DFT results

scheelite-type BaWO4 (I4_1/a) | revTPSS | mean atomic volume: 17 A^3/atom